crystal & symmetry & system & theory & remark & result \\
\hline
ordered GaTe$_{0.5}$S$_{0.5}$ & - & neutral Ga vacancy (V$_\text{Ga}$) (next to 1 Ga, 2 S and 1 Te) in a sheet, 32-atom supercell, referenced to the pure elements & r²SCAN & - & defect formation energy 2.1 eV \\
tetragonal ZnPd$_7$As$_2$Te$_2$ & I4/mmm, tetragonal & neutral Te-on-As antisite (Te$_\text{As}$), 24-atom supercell, referenced to the pure elements & r2SCAN+rVV10 & - & defect formation energy 0.0 eV \\
orthorhombic IrTi$_2$WO$_8$ & Cmm2, orthorhombic & neutral O vacancy (V$_\text{O}$) (site 3 of 4), 24-atom supercell, referenced to the pure elements & optB88-vdW & doubtful: it includes the strain energy of another functional's geometry & defect formation energy 4.6 eV \\
monoclinic Ga$_2$Au$_6$Sr & C2/m, monoclinic & neutral Au-on-Sr antisite (Au$_\text{Sr}$), 36-atom simulation cell & PBEsol & - & D(E) averaged from about 0.4 eV below to about 0.4 eV above E$_F$ 0.342 states/eV per atom \\